Simulation summary

Crystal & System & Functional & Remark & Result \\
\hline
2×1-reconstructed Si(100) with both atoms of each dimer terminated by one Cl apiece & (dimethylamino)trimethylsilane adsorbed, 1.18 nm² surface unit cell & transition-state theory on rev-vdW-DF2//r²SCAN+rVV10 & not checked against measurements & base-10 logarithm of the rate constant for desorption of the intact molecule in s⁻¹ at 150 °C 12.9 \\
methylated amorphous SiO2 (a model of SiOCH), with 2.8 Si-CH3 and 1.4 OH per nm², carrying the product of O-H* + Mo(NtBu)2(NMe2)2 → O-Mo(NtBu)2(NMe2)* + HNMe2 & H2 adsorbed, 1.45 nm² surface unit cell & transition-state theory on rev-vdW-DF2//r²SCAN+rVV10 & not checked against measurements; one patch of a glass that a learned potential made; the reference surface relaxed to a lower form; the slab may have a lower form & base-10 logarithm of the rate constant for desorption of the intact molecule in s⁻¹ at 450 °C 13.2 \\
a-Si$_3$N$_4$ slab terminated by NH$_2$ (4.3 nm⁻²) and NH (4.3 nm⁻²) & tricarbonyl(1,3-cyclohexadiene)ruthenium adsorbed on a full inhibitor layer of acetylacetone (enol) (bound by Hacac + NH2* → C5H7O2* + NH3; 3.4 per nm²), 1.16 nm² surface unit cell & transition-state theory on rev-vdW-DF2//r²SCAN+rVV10 & not checked against measurements; one patch of a glass that a learned potential made; the slab has a lower form; with estimated vibrations & base-10 logarithm of the rate constant for desorption of the intact molecule in s⁻¹ at 150 °C 12.8 \\
clean (110) surface of tungsten & tetrakis(dimethylamido)hafnium adsorbed on a full inhibitor layer of isopropanol (bound by iPrOH → C3H7O* + ½ H2; 4.0 per nm²), 1.48 nm² surface unit cell & transition-state theory on r²SCAN+rVV10 & not checked against measurements; with estimated vibrations & base-10 logarithm of the rate constant for desorption of the intact molecule in s⁻¹ at 150 °C 11.6 \\
clean (0001) surface of ruthenium & (cyclopentadienyl)tris(dimethylamido)hafnium adsorbed on a full inhibitor layer of pivalic acid (bound by tBuCOOH → C5H9O2* + ½ H2; 3.8 per nm²), 1.57 nm² surface unit cell & transition-state theory on optB88-vdW//r²SCAN+rVV10 & not checked against measurements; with estimated vibrations & base-10 logarithm of the rate constant for desorption of the intact molecule in s⁻¹ at 150 °C 10.6; base-10 logarithm of the rate constant for desorption of the intact molecule in s⁻¹ at 250 °C 12.2 \\
amorphous Al$_2$O$_3$ with 7.2×10¹⁴ OH/cm² & H2 adsorbed on a full inhibitor layer of (diethylamino)trimethylsilane (bound by SiMe3(NEt2) + H* → SiC3H9* + C4H11N; 2.7 per nm²), 1.11 nm² surface unit cell & transition-state theory on rev-vdW-DF2//r²SCAN+rVV10 & r2SCAN+rVV10 missed its lab check on layers' densities and losses; one patch of a glass that a learned potential made; the slab has a lower form & base-10 logarithm of the rate constant for desorption of the intact molecule in s⁻¹ at 350 °C 13.1; base-10 logarithm of the rate constant for desorption of the intact molecule in s⁻¹ at 450 °C 13.0 \\
TiN(111), with a full layer of NH in the places of the next N & tetrakis(dimethylamido)hafnium adsorbed, 0.93 nm² cell & transition-state theory on rev-vdW-DF2//r²SCAN+rVV10 & not checked against measurements & base-10 logarithm of the rate constant for desorption of the intact molecule in s⁻¹ at 150 °C 11.6 \\
amorphous Ta2O5 with 4.7 OH per nm², carrying the product of O-H* + MoF6 → O-MoF5* + HF & H2 adsorbed, 1.27 nm² cell & transition-state theory on ωB97M-V//r²SCAN+rVV10 & not checked against measurements; one patch of a glass that a learned potential made; the precursor's own reaction is doubtful; the slab has a lower form & base-10 logarithm of the rate constant for desorption of the intact molecule in s⁻¹ at 150 °C 12.9; base-10 logarithm of the rate constant for desorption of the intact molecule in s⁻¹ at 250 °C 12.9; base-10 logarithm of the rate constant for desorption of the intact molecule in s⁻¹ at 350 °C 12.8; base-10 logarithm of the rate constant for desorption of the intact molecule in s⁻¹ at 450 °C 12.8 \\
Cu2O(100) with 5.6 bridging OH per nm² (a model of copper's native oxide) & bis(ethylcyclopentadienyl)ruthenium adsorbed on a full inhibitor layer of butanethiol (bound by BuSH + OH* → C4H9S* + H2O; 5.6 per nm²), less one molecule per cell,, 1.43 nm² cell & transition-state theory on rev-vdW-DF2//r²SCAN+rVV10 & not checked against measurements; with estimated vibrations & base-10 logarithm of the rate constant for desorption of the intact molecule in s⁻¹ at 150 °C 12.3 \\
clean (110) surface of molybdenum & bis(tert-butylimido)bis(dimethylamido)molybdenum adsorbed on a full inhibitor layer of aniline (bound by aniline → C6H6N* + ½ H2; 2.6 per nm²), 1.54 nm² surface unit cell & transition-state theory on rev-vdW-DF2//r²SCAN+rVV10 & not checked against measurements; with estimated vibrations & base-10 logarithm of the rate constant for desorption of the intact molecule in s⁻¹ at 150 °C 11.9 \\
amorphous HfO2 with 6.7 OH per nm² & tetrakis(dimethylamido)hafnium adsorbed on a full inhibitor layer of (diethylamino)trimethylsilane (bound by SiMe3(NEt2) + H* → SiC3H9* + C4H11N; 2.5 per nm²), 1.19 nm² cell & transition-state theory on rev-vdW-DF2//r²SCAN+rVV10 & not checked against measurements; one patch of a glass that a learned potential made; with estimated vibrations & base-10 logarithm of the rate constant for desorption of the intact molecule in s⁻¹ at 150 °C 11.8 \\
AlN(0001) surface (3/4 ML NH$_2$ + 1/4 ML NH$_3$ atop Al) bearing N-MoF$_5$* formed from N-H* and MoF$_6$ with release of HF & H2 adsorbed, 1.00 nm² surface unit cell & transition-state theory on optB88-vdW//r²SCAN+rVV10 & not checked against measurements; the polar slab has an unscreened field; the precursor's own reaction is doubtful; the reference surface relaxed to a lower form & base-10 logarithm of the rate constant for desorption of the intact molecule in s⁻¹ at 150 °C 12.8; base-10 logarithm of the rate constant for desorption of the intact molecule in s⁻¹ at 250 °C 12.9; base-10 logarithm of the rate constant for desorption of the intact molecule in s⁻¹ at 350 °C 12.9; base-10 logarithm of the rate constant for desorption of the intact molecule in s⁻¹ at 450 °C 12.9 \\